dissociation of adsorbed cyclo[C(CH(CH2)2)CCHC(CH3)(O)CCH] into cyclo[C(CH(CH)(CH2))CCHC(CH3)(O)CCH]* and H* on Ru(10-15) was studied in rev-vdW-DF2, where its carbon-hydrogen distance in the activated complex (bond being broken) equals 1.61 Å, its absolute value of the transition-state imaginary frequency, frozen slab equals 876 cm⁻¹, its Bader charge on the adsorbate in the transition state (net) equals -1.73 e and its zero-point energy contribution to the forward activation barrier equals -0.10 eV.
the gas-phase reaction GaF3(PMe3) → GaF3 + PMe3 was studied in CCSD(T)//PBE0-D3(BJ), where its bond dissociation enthalpy (BDE) at 298 K equals 156.9 kJ/mol.
Within r2SCAN, an In atom (bonded to 5 O and 1 H; to 6 O without the defect; 1.95 Å from the defect) at an O vacancy holding two H (charge 0; as two H on metals; the missing O was bonded to 2 In and 2 Ga; nearest metals Ga at 2.1 Å, In at 2.1 Å, Ga at 2.2 Å, In at 2.5 Å and Ga at 3.3 Å) in a-InGaO (In:Ga = 3:1) (remark: such values missed their lab check, which had only other elements; a learned potential made the glass) is found to have a C_Q(¹¹⁵In) of -204 MHz and a quadrupolar asymmetry parameter η_Q of 0.30.
The reaction O-H* + CCTBA → O-Co2(CO)6(C6H10·H)* (CCTBA = dicobalt hexacarbonyl tert-butylacetylene) on amorphous SiO2 surface bearing 4.1 OH groups per nm² (1.45 nm² slab cell, gas phase at 10 Pa) was studied in transition-state theory on ωB97M-V//r2SCAN+rVV10 (remark: r2SCAN+rVV10 missed its lab check on sticking probabilities; its electronic state is in doubt; one patch of a glass that a learned potential made; the adsorbed and transition states count from slightly different forms of the surface; the product can fall back, so it assumes a further step that takes 1 s; the reference surface relaxed to a lower form; the slab has a lower form; with estimated vibrations), where its log10 of the site-normalized net reaction rate in s⁻¹ at 150 °C, with competing channels neglected equals -8.9, its log10 of the site-normalized net reaction rate in s⁻¹ at 250 °C, with competing channels neglected equals -10.3, its log10 of the site-normalized net reaction rate in s⁻¹ at 350 °C, with competing channels neglected equals -11.3 and its log10 of the site-normalized net reaction rate in s⁻¹ at 450 °C, with competing channels neglected equals -12.0.
Within r2SCAN+rVV10 on r2SCAN geometries, an extra tin atom in sp² amorphous BN (averaged over the lowest-energy site in each cell) (remark: not checked against measurements; the glass is a bond-switching model; the guest binds to a flaw of the glass in some cells; an electronic state is unsure; charge or spin leaves the guest in some cells) is found to have an ε(1+/0) − E_v of 1.20 eV.
A Ga atom (bonded to 4 O; 2.81 Å from the defect) at interstitial H (charge -1; as a hydroxyl; nearest metals Zn at 2.6 Å, Ga at 2.7 Å, In at 2.7 Å, Zn at 2.8 Å and Ga at 2.8 Å) in amorphous InGaZnO4 was studied in r2SCAN (remark: such values missed their lab check; a learned potential made the glass; metals trap two of the electrons, and in HSE06 such forms are almost never as stable as charge +1), where its C_Q (e²qQ/h) of ⁷¹Ga equals 17.2 MHz and its quadrupolar asymmetry parameter η_Q equals 0.71.
wurtzite Zn0.67Mg0.33O with Be on 16.7% of the cation sites (stress-free, one quasi-random Zn24Mg16Be8O48 cell) was studied in r2SCAN+rVV10, where its average Z*_Born(Zn) for directions perpendicular to c equals 1.98 e, its average cc component of the Born effective charge tensor of Zn equals 2.05 e, its average Z*_Born(Mg) for directions perpendicular to c equals 1.89 e, its average cc component of the Born effective charge tensor of Mg equals 1.97 e, its average Z*_Born(Be) for directions perpendicular to c equals 1.92 e and its average cc component of the Born effective charge tensor of Be equals 1.93 e.
An H atom (neighbours Zn at 1.67 Å (which has 3 O), In at 1.81 Å (4 O); nearest O at 2.27 and 2.60 Å) at an O vacancy holding two H (charge +1; as two H on metals; the missing O was bonded to 1 In and 3 Zn; nearest metals Zn at 1.8 Å, Zn at 2.1 Å, In at 2.1 Å, Zn at 2.6 Å and Zn at 3.5 Å) in amorphous In-Ga-Zn oxide (In:Ga:Zn = 1:1:2) was studied in HSE06 on r2SCAN geometries (remark: a learned potential made the glass; this form is never the stable one in HSE06), where its isotropic part of the ¹H hyperfine tensor equals 366 MHz, its principal hyperfine parameter A_ii of ¹H (smallest in magnitude) equals 363 MHz, its intermediate-magnitude principal value of the ¹H hyperfine tensor equals 364 MHz and its principal value of A(¹H) with the largest magnitude equals 372 MHz.